Formula & System & Functional & Remark & Result \\
\hline
Cr on InP(110) & - & r²SCAN & - & areal energy density of the interface 1.00 J/m² \\
Sb2Te(0001) [P-3m1] grown on MoS2(0001) [R3m] & - & r2SCAN+rVV10 & this method failed a lab check: work of separation & separation work 0.28 J/m² \\
Cu/CdS(0001) interface & - & r²SCAN & - & areal energy density of the interface 0.84 J/m² \\
VPt2/Ge(100) interface & - & r²SCAN & - & areal energy density of the interface 0.41 J/m² \\
InGaP2(112) [P-4m2] [zincblende (110)] grown on PtO2(100) [Pnnm] & - & r2SCAN+rVV10 & - & separation work 2.58 J/m²; minimum interfacial distance 1.63 angstrom; interfacial dipole -2.12 eV \\
C54-TiSi2(111)/Si(001) interface with C substituted for Si & 1.12·10¹⁴ at./cm² & HSE06 & another sort of site lies lower; a lone dopant may differ; an idealized interface; the same calculation in r2SCAN failed its lab check & energy on the substitutional site in the interior of Si relative to the main interface site 1.32 eV; energy at the substitutional site in the third Si atomic layer relative to the main interface site 0.91 eV; energy change on moving the impurity from the main interface site to a substitutional site in the first silicon atomic layer 0.00 eV; impurity energy on the silicon sublattice deep inside the C54-TiSi2 layer, measured from the main interface site 3.05 eV \\
4H SiC(10-10) on SiSe2(100) [Ibam] & - & r2SCAN+rVV10 with HSE06 band edges & - & valence band lineup (film measured from the substrate) -0.06 eV; conduction band lineup (film measured from the substrate) 0.43 eV \\
VB2 on AlN(000-1) & - & r2SCAN with HSE06 band edges & this method failed its lab check & E_c − E_F at the interface 2.40 eV; E_F − E_v at the interface 3.21 eV \\
Ta(110) [Im-3m] on a Ga2AsP(100) [P-4m2] [zincblende (110)] substrate & - & r2SCAN+rVV10 with HSE06 band edges & this method failed a lab check: a barrier's change between two metals on one substrate & E_c − E_F at the interface 0.98 eV; E_F − E_v at the interface 0.78 eV \\
V3Pt on O-terminated diamond(110) & - & r2SCAN with HSE06 band edges & this method failed its lab check & E_c − E_F at the interface 3.06 eV; E_F − E_v at the interface 2.23 eV \\
InAs(110) [F-43m] on AgAlTe2(110) [I-42d], lattice match 2 & - & HSE06 & this method missed its lab check & valence band lineup (film measured from the substrate) 0.22 eV; conduction band lineup (film measured from the substrate) -1.46 eV \\
RuS2(100) [Pa-3] grown on Si(100) [Fd-3m] & - & r2SCAN+rVV10 & - & separation work 1.75 J/m²; minimum interfacial distance 2.40 angstrom; interfacial dipole -0.09 eV \\